- Cs2PtCl2Br2 (Pmm2): r2SCAN+D3(BJ) (remark: doubtful) conduction-band effective mass 0.98 m_e
- MnCoAlB2(010) surface (Amm2), 7.2 Å film: GGA-PBEsol average nearest-neighbor distance ⟨d_NN⟩ 1.976 Å, geometric slab thickness excluding atomic radii 5.844 Å, shortest interatomic distance 1.734 Å